DFT results

Within HSE06 ΔSCF on r2SCAN+rVV10 geometries, a C atom (bonded to H, 2 C and Sr; one of 10 alike) of intact adsorbed SrCp2 on α-cristobalite SiO2(101) with 4.9 single silanols per nm² (coverage 0.61 per nm²) (remark: not checked against measurements) is found to have a core-level C 1s binding-energy shift (relative to C bonded to H, 2 C and Sr in gaseous SrCp2) of -1.17 eV.
A C atom (bonded to 1 H at 1.09 Å and 3 Si at 1.86 to 1.87 Å; bonded to the added H; 3.9 Å into the 4H-SiC from the interface at the Si face (0001) of 4H-SiC) at a Si vacancy with added 3 H (charge -1; 3.4 Å into the 4H-SiC from the interface at the Si face (0001) of 4H-SiC) in a stack of SiO₂/4H-SiC (polar faces) was studied in PBEsol ΔSCF on HSE06 geometries (remark: atoms' shifts narrowly missed their lab check; one small model of the interface), where its defect-induced shift in the C 1s binding energy of the same atom equals -0.48 eV, its initial-state component of the C 1s CLS vs. the same atom in the defect-free cell equals -0.74 eV and its final-state contribution to the C 1s core-level shift relative to the same atom without the defect equals 0.26 eV.
A C atom (in CH3; bonded to 3 H, and to Ga of the surface) of reacted AlMe2Cl (split into CH3AlCl (on Ga and N) and CH3 (on Ga)) on clean GaN(10-10) surface (adsorbed at an areal density of 1.01/nm²) was studied in PBEsol ΔSCF on r2SCAN+rVV10 geometries (remark: not checked against measurements; other products may be lower), where its chemical shift of the carbon 1s binding energy relative to carbon bound to 3 H and Al in vapour-phase dimethylaluminium chloride equals -1.79 eV.
A C atom (in C8H21HfO4; bonded to 3 H and C; C-C 1.51 Å) of reacted Hf(OEt)4 (turned into C8H21HfO4 (with H from the slab, on Ru)) on Ru(0001)-(1×1)-H with H in all fcc hollows (adsorbed at an areal density of 0.63/nm²) was studied in RPBE ΔSCF on r2SCAN+rVV10 geometries (remark: not checked against measurements; other products may be lower; the hole is probably overscreened in this small cell), where its core-level C 1s binding-energy shift (relative to C bonded to 3 H and C in gaseous Hf(OEt)4, after adding the adsorbate-free surface's work function) equals -0.01 eV.
Within PBEsol ΔSCF on r2SCAN geometries, the (P(C)–Ga(Si)) defect complex in 4H-silicon carbide (4H polytype, charge 0, on the C site with 4 Si at 1.89 Å and the Si site with 4 C at 1.89 to 1.90 Å, atom: C with 3 Si at 1.84 to 1.85 Å and 1 Ga at 1.97 Å, 2.0 Å from the defect) (remark: such values missed their lab check) is found to have a carbon 1s core-electron binding energy minus its value at the same site in the defect-free lattice of -0.45 eV and a C 1s core-level binding energy shift relative to the average over C sites in the perfect crystal of -0.42 eV.
Within r2SCAN ΔSCF on r2SCAN+rVV10 geometries, a C atom (bonded to 2 F, and to N and Ti of the surface) of intact adsorbed CF2 on clean TiN(100) surface (adsorbed at an areal density of 0.86/nm²) (remark: not checked against measurements) is found to have a XPS chemical shift of C 1s vs. C bonded to 2 F in CF₂(g) (adsorbate-free surface work function added) of -7.38 eV, an initial-state C 1s binding energy shift (vs. C bound to 2 F in gaseous CF₂, work function of the adsorbate-free surface added) of -2.40 eV and a final-state (FS) term of the C 1s CLS (ref. C bound to 2 F in CF₂ gas, adsorbate-free surface WF added) of -4.98 eV.
Within PBEsol ΔSCF on r2SCAN+rVV10 geometries, a C atom (bonded to 3 H and C; one of 3 alike) of intact adsorbed GaEt3 on (2×1)-reconstructed Si(100) surface with one Si–NH₂ and one Si–H per dimer, all Si–NH₂ on the same side of the row (adsorbed at an areal density of 0.85/nm²) (remark: not checked against measurements) is found to have a C 1s BE shift from TEGa vapor (reference atom: C bonded to 3 H and C) of -1.87 eV.
Within PBEsol ΔSCF on r2SCAN+rVV10 geometries, a C atom (in C8H25N4Sn; bonded to 3 H and N; one of 8 alike) of reacted Sn(NMe2)4 (turned into C8H25N4Sn (with H from the slab, on Hf and O)) on hydroxylated monoclinic HfO2(001), with 7.6 bridging OH per nm² (coverage 0.95 per nm²) (remark: not checked against measurements; other products may be lower) is found to have a C 1s core-level shift relative to C bonded to 3 H and N in gas-phase Sn(NMe2)4 of -0.09 eV.